Simulation summary

According to r2SCAN+rVV10, an N atom (in C11H24N3Zr; bonded to 2 C and Zr; N-C 1.45 Å, N-Zr 2.06 Å) of reacted ZrCp(NMe2)3 (turned into C11H24N3Zr (with H from the slab, on O)) on β-Si₃N₄(0001) surface with 6.0 OH and 6.0 NH groups per nm² (adsorption density 0.67 nm⁻²) (remark: the surface is metastable, as it has a lower form; other products may be lower) has a height above the adsorbate-free surface's top heavy atom of 2.1 Å.
According to GGA-PBEsol, grain boundary diffusion of Ti along the Σ7 (321)[1̄11] symmetric tilt boundary in fcc Rh (remark: the same calculation in r2SCAN missed its lab check) has an activation energy including any defect formation (along [-111]) of 1.98 eV, an activation energy including any defect formation (along [1-45]) of 2.10 eV, an activation energy in the easiest direction minus the bulk's of -2.09 eV and an activation energy in the easiest direction minus the bulk's, plus the segregation energy of -2.17 eV.
According to PBEsol at r2SCAN's lattice, C on Al's site next to F on O's site in α-Al2O3 (R-3c) (charge +3, C1 symmetry) has a mean distance from C to 3 O neighbours (for the defect's C) of 1.302 Å and a mean distance from F to 2 Al neighbours (for the defect's F) of 1.874 Å.
At the r²SCAN level, a pair made of Mg replacing Ga and Be in an interstitial position in alpha-gallium mononitride (charge +1, Cs symmetry, local vibrational mode: the 4th highest of 8, in a phonon gap) shows a share of the mode's kinetic energy (on the defect's Be) of 0.25, a share of the mode's kinetic energy (on an N 1.71 Å from the defect's Be) of 0.18, a share of the mode's kinetic energy (on a Mg 2.26 Å from the defect's Be) of 0.15, a share of the mode's kinetic energy (on an N 1.66 Å from the defect's Be) of 0.09, a share of the mode's kinetic energy (on an N 1.67 Å from the defect's Be) of 0.07 and a share of the mode's kinetic energy (on a nearby N) of 0.06.
At the harmonic transition-state theory on RPBE//rev-vdW-DF2 level, the reaction RuCl2(CO)3* → RuCl(CO)3* + Cl* on Al-terminated RuAl(100) precovered with 13.0 H per nm² (1.07 nm² cell) (remark: the layer rearranges into a higher form than its reference, and a lower one may exist; any barrier to entering the layer is left out; may be too fast, as any rise to the separated fragments isn't counted) shows a log10 of the reaction probability per collision from the gas (300 °C, if the layer doesn't block it) of 0.0.
According to r²SCAN, an O atom (bonded to 3 In and 1 Ga; 3.97 Å from the defect) at interstitial H (charge -1; as a hydroxyl; nearest metals In at 2.6 Å, Zn at 2.6 Å, In at 2.7 Å, Ga at 2.8 Å and Ga at 3.0 Å) in amorphous In-Ga-Zn-O (In:Ga:Zn = 3:2:1) (remark: not checked against measurements; a learned potential made the glass; it may ionize in a larger cell; metals trap two of the electrons, and in HSE06 such forms are almost never as stable as charge +1; without the cell's charged background, about 0.2 eV higher per unit of positive charge; with the core hole its sign may differ) has an initial-state O 1s binding-energy shift (relative to its element's mean in the defect-free film) of 0.52 eV and an initial-state O 1s binding-energy shift (relative to the same atom without the defect) of -0.01 eV.
At the HSE06 level, the oxygen-vacancy–nitrogen complex near the interface of o-HfO₂(100) grown on a-SiO₂ (located 0.7 Å inside the orthorhombic HfO₂ layer from interface 1) (remark: one site in one model; this method missed its lab check) shows a transition level above valence band of orthorhombic HfO2 (+2/+1) of 2.39 eV, a transition level above valence band of orthorhombic HfO2 (+1/0) of 2.85 eV and a transition level above valence band of orthorhombic HfO2 (0/-1) of 2.94 eV.
According to HSE06, a pair made of B replacing Si and S replacing O in quartz (silicon(IV) oxide) (P3₂21) (charge 0, spin 1/2, about C1 symmetry, nucleus: O with 2 Si at 1.61 to 1.62 Å, 2.96 Å from the atom with the most spin) has a principal ¹⁷O hyperfine value (smallest in size) of 1.72 MHz, a principal ¹⁷O hyperfine value (middle in size) of 1.77 MHz, a principal ¹⁷O hyperfine value (largest in size) of -8.71 MHz and a core-polarization part of the isotropic ¹⁷O hyperfine coupling of 2.62 MHz.